Computed values

Crystal; Case; Functional; Remark; Reaction energy per molecule (from the uncoated surface and the gas, negative if favourable) [eV]
bare rutile TiO2(110); ordered monolayer of the carboxylic acid C8H8O2 (R-COOH → RCOO* + H*, R = benzyl, H* on a surface anion), 5.23 molecules per nm², 2 per cell; BEEF-vdW on rev-vdW-DF2 geometries; "not checked against measurements; sensitive to the slab's thickness; not every molecule is bonded to the surface; protons moved, so the layer isn't quite the equation's product"; -0.90